DFT results

PBEsol gives a neutral nitrogen monovacancy (site 2 of 3) in magnesium manganese gallium nitride Mg$_{2}$MnGaN$_{4}$ [Pmn2$_{1}$, no. 31] (32-atom cell, from the pure elements) a defect formation enthalpy ΔH$_{f}$ of 1.95 eV.

PET-OMat-S (machine-learned potential) gives a neutral palladium monovacancy in intermetallic CaPdCuGa [R3m, no. 160] (32-atom cell, from the pure elements) a defect formation enthalpy ΔH$_{f}$ of 1.47 eV.

MACE-MPA-0 (machine-learned potential) predicts that a neutral oxygen interstitial in calcium platinum boride CaPt$_{3}$B [P$\bar{6}$m2, no. 187] (30-atom cell, from the pure elements) has a defect formation enthalpy ΔH$_{f}$ of -1.18 eV.

PET-OMat-S (machine-learned potential) predicts that a neutral aluminum monovacancy (14-fold site) in intermetallic CoNi$_{2}$Cu$_{3}$Al$_{6}$ [Cmmm, no. 65] (24-atom cell, from the pure elements) has a defect formation enthalpy ΔH$_{f}$ of 1.88 eV.

r2SCAN gives a neutral iron monovacancy (site 4 of 4) in intermetallic Fe$_{7}$Ni [R$\bar{3}$m, no. 166] (32-atom cell, Fe-rich) (remark: doubtful: it includes the strain energy of another functional's geometry) a defect formation enthalpy ΔH$_{f}$ of 1.94 eV.

OFR2 predicts that neutral antisite aluminum on the gold sublattice (next to 4 Al and 8 Pd) in intermetallic Pd$_{4}$Au$_{3}$Al [I4/mmm, no. 139] (32-atom cell, from the pure elements) (remark: doubtful: it includes the strain energy of another functional's geometry) has a defect formation enthalpy ΔH$_{f}$ of -2.05 eV.

PBEsol gives a neutral S-on-Se antisite in Cd2SSe [Pmmn] (32-atom cell, from the pure elements) a defect formation enthalpy ΔH$_{f}$ of -0.15 eV.

rVV10 gives neutral antisite gallium on the indium sublattice (site 1 of 4) in Ga$_{2}$In$_{4}$SSe$_{5}$ [P3m1, no. 156] (36-atom cell, from the pure elements) a defect formation enthalpy ΔH$_{f}$ of -0.15 eV.

optB88-vdW gives a neutral magnesium monovacancy in magnesium zinc oxide MgZn$_{2}$O$_{3}$ [I$\bar{4}$m2, no. 119] (30-atom cell, from the pure elements) (remark: doubtful: it includes the strain energy of another functional's geometry) a defect formation enthalpy ΔH$_{f}$ of 8.68 eV.

PET-OMat-S (machine-learned potential) gives neutral antisite zinc on the vanadium sublattice in intermetallic Hf$_{2}$VZn [P4/mmm, no. 123] (32-atom cell, from the pure elements) a defect formation enthalpy ΔH$_{f}$ of -0.52 eV.

PET-MAD-S 1.6+D3(BJ) (machine-learned potential) gives a neutral selenium monovacancy (2-fold site) in GaSSe [P1, no. 1] (36-atom cell, from the pure elements) a defect formation enthalpy ΔH$_{f}$ of 0.91 eV.

PBEsol predicts that a neutral nitrogen monovacancy (next to 2 Ga and 2 In) in ordered In$_{0.25}$Ga$_{0.75}$N [Pmm2, no. 25] (32-atom cell, from the pure elements) has a defect formation enthalpy ΔH$_{f}$ of 2.22 eV.

r2SCAN gives a neutral barium monovacancy in Ba$_{2}$Cl$_{2}$O$_{2}$Zn [C2/m, no. 12] (28-atom cell, from the pure elements) a defect formation enthalpy ΔH$_{f}$ of 9.56 eV.

r2SCAN+D3(BJ) gives a neutral tellurium monovacancy in Pt$_{2}$Se$_{4}$Te$_{2}$V [C2/m, no. 12] (27-atom cell, from the pure elements) a defect formation enthalpy ΔH$_{f}$ of 1.93 eV.

PBEsol+D3 predicts that a neutral lithium interstitial in As$_{2}$SSe$_{2}$ [P$\bar{1}$, no. 2] (50-atom cell, from the pure elements) (remark: doubtful: it includes the strain energy of another functional's geometry) has a defect formation enthalpy ΔH$_{f}$ of -1.64 eV.

PBEsol gives neutral antisite nitrogen on the phosphorus sublattice in In$_{5}$NP$_{4}$ [I$\bar{4}$, no. 82] (30-atom cell, from the pure elements) a defect formation enthalpy ΔH$_{f}$ of 1.13 eV.

N12 gives a neutral iodine monovacancy (next to 2 Ga and 1 Y) in yttrium gallium iodide YGaI$_{4}$ [C2/m, no. 12] (36-atom cell, from the pure elements) (remark: doubtful: it includes the strain energy of another functional's geometry) a defect formation enthalpy ΔH$_{f}$ of 2.33 eV.

r2SCAN gives a neutral bromine monovacancy (site 2 of 2) in sodium cadmium tin bromide Na$_{2}$CdSnBr$_{6}$ [R3, no. 146] (30-atom cell, from the pure elements) a defect formation enthalpy ΔH$_{f}$ of 3.21 eV.

LDA gives a neutral Ag vacancy (site 1 of 2) in Ag2MnAlS4 [I-4] (32-atom cell, from the pure elements) (remark: doubtful: it includes the strain energy of another functional's geometry) a defect formation enthalpy ΔH$_{f}$ of 1.23 eV.

r2SCAN+SOC gives the neutral phosphorus self-interstitial in ordered Ga$_{0.75}$Al$_{0.25}$P$_{0.75}$Sb$_{0.25}$ [Pmm2, no. 25] (32-atom cell, from the pure elements) a defect formation enthalpy ΔH$_{f}$ of 3.32 eV.

MACE-MPA-0 (machine-learned potential) predicts that a neutral silicon monovacancy (site 3 of 4) in tungsten titanium silicide W$_{3}$Ti$_{5}$Si$_{8}$ [Pmm2, no. 25] (32-atom cell, from the pure elements) has a defect formation enthalpy ΔH$_{f}$ of 1.51 eV.

vdW-DF gives neutral antisite gallium on the copper sublattice in palladium copper gallium oxide PdCuGaO$_{4}$ [Imma, no. 74] (28-atom cell, from the pure elements) (remark: doubtful: it includes the strain energy of another functional's geometry) a defect formation enthalpy ΔH$_{f}$ of -1.57 eV.

r2SCAN gives a neutral hydrogen interstitial in mercury manganese fluoride HgMnF$_{6}$ [R$\bar{3}$, no. 148] (32-atom cell, from the pure elements) a defect formation enthalpy ΔH$_{f}$ of -0.58 eV.

PET-OMAD-S (machine-learned potential) predicts that a neutral In vacancy (next to 2 N) in In4NAs3 [Amm2] (32-atom cell, from the pure elements) has a defect formation enthalpy ΔH$_{f}$ of 2.45 eV.

HSE06 gives a neutral single vacancy (site 1 of 2) in Ru [R$\bar{3}$m, no. 166] (36-atom cell, from the pure elements) (remark: doubtful: it includes the strain energy of another functional's geometry) a defect formation enthalpy ΔH$_{f}$ of 2.77 eV.

BEEF-vdW gives the neutral oxygen self-interstitial in AsO$_{8}$VY$_{2}$ [I$\bar{4}$m2, no. 119] (36-atom cell, from the pure elements) (remark: doubtful: it includes the strain energy of another functional's geometry) a defect formation enthalpy ΔH$_{f}$ of 1.53 eV.

SCAN+rVV10 gives neutral antisite gallium on the phosphorus sublattice (site 2 of 2) in Ga$_{2}$NP [Cm, no. 8] (32-atom cell, from the pure elements) (remark: doubtful: it includes the strain energy of another functional's geometry) a defect formation enthalpy ΔH$_{f}$ of 2.33 eV.

r2SCAN predicts that a neutral O vacancy (next to 1 Nb) in La2NbO5 [I4/m] (32-atom cell, from the pure elements) (remark: doubtful) has a defect formation enthalpy ΔH$_{f}$ of 4.84 eV.

HSE06 gives a neutral lead monovacancy (site 1 of 3) in lead titanium tin oxide Pb$_{3}$TiSn$_{2}$O$_{9}$ [P3m1, no. 156] (30-atom cell, from the pure elements) (remark: doubtful: it includes the strain energy of another functional's geometry) a defect formation enthalpy ΔH$_{f}$ of 6.14 eV.

PBEsol gives neutral antisite lanthanum on the indium sublattice (site 1 of 2) in intermetallic CaLaNi$_{4}$In$_{2}$ [Pmm2, no. 25] (32-atom cell, from the pure elements) a defect formation enthalpy ΔH$_{f}$ of 1.01 eV.

PET-OMAD-S (machine-learned potential) gives a neutral Cd-on-Mg antisite in MgCdS2 [Pmc21] (32-atom cell, from the pure elements) a defect formation enthalpy ΔH$_{f}$ of 1.59 eV.

PBEsol gives neutral antisite yttrium on the scandium sublattice (site 2 of 3) in yttrium scandium indium nitride YSc$_{3}$In$_{3}$N$_{7}$ [Cm, no. 8] (42-atom cell, from the pure elements) a defect formation enthalpy ΔH$_{f}$ of 0.39 eV.